At the r2SCAN level, Ba2Cu3 (space group R-3m) shows a volume per atom of 28.7 Å^3/atom. According to r²SCAN+D3(BJ), HfTe4V (space group P-3m1, no. 164) (superlattice with 1/1 periodicity) has a volume per atom of 28.1 Å^3/atom. At the PBEsol level, Ba2Au2GaSn (space group Pmc21) (1 + 1 superlattice) shows a volume per atom of 26.3 Å^3/atom. At the PBEsol level, Br4Cl2Cs2GeSn (space group Cm, no. 8) (superlattice with 2/2 periodicity) (remark: doubtful: differences from other cells or methods may come from unequal k-meshes, smearings or other settings) shows a volume per atom of 35.5 Å^3/atom.